{"formula": "monoclinic ZrO2", "sg": "P21/c", "case": "Ir on Zr's site, charge 0, spin 1/2, about C1 symmetry", "xc": "r2SCAN on HSE06 geometries", "combined contribution of all iridium atoms to the net spin magnetisation [electrons]": 0.71, "combined contribution of all oxygen atoms to the net spin magnetisation [electrons]": 0.27, "combined contribution of all zirconium atoms to the net spin magnetisation [electrons]": 0.02}